Computed values

Compound  Symmetry  Case  Method  Remark  Result
tetragonal STO  I4/mcm, #140  Pt substituting for Ti, charge -1, spin 1/2, about C1 symmetry  HSE06 hybrid DFT  some of the distortion may be the host's own  sum of O atomic spin populations 0.27 electrons; sum of Pt atomic spin populations 0.61 electrons; sum of Sr atomic spin populations -0.01 electrons; sum of Ti atomic spin populations 0.13 electrons
baddeleyite (zirconium dioxide)  -  O self-interstitial next to Si substituting for Zr, charge -1, spin 1/2, about C1 symmetry  PBEsol on HSE06 geometries  this charge is never the stable one  sum of O atomic spin populations 0.99 electrons; sum of Si atomic spin populations 0.01 electrons; sum of Zr atomic spin populations 0.00 electrons
rutile stannic oxide  -  Zn substituting for Sn, charge +1, spin 3/2, about Cs symmetry  r2SCAN on HSE06 geometries  a lower, rearranged state exists  sum of O atomic spin populations 3.04 electrons; sum of Sn atomic spin populations -0.06 electrons; sum of Zn atomic spin populations 0.01 electrons
rutile TiO2  P42/mnm  Tc on Ti's site, charge +2, spin 1/2, about C2 symmetry  PBEsol on HSE06 geometries  -  sum of O atomic spin populations 0.21 electrons; sum of Tc atomic spin populations 0.69 electrons; sum of Ti atomic spin populations 0.10 electrons
alpha-quartz silicon dioxide  P3221, #154  Tc substituting for Si, charge 0, spin 1/2, about C2 symmetry  PBEsol on HSE06 geometries  the ground state is unsure  sum of O atomic spin populations 0.27 electrons; sum of Si atomic spin populations 0.03 electrons; sum of Tc atomic spin populations 0.71 electrons
cubic Y2O3  Ia-3  vacancy of O next to a vacancy of Y, charge 0, spin 1/2, on the Y site with 6 O at a mean 2.28 Å, about C1 symmetry  r2SCAN on HSE06 geometries  this charge is never the stable one  sum of O atomic spin populations 1.03 electrons; sum of Y atomic spin populations -0.03 electrons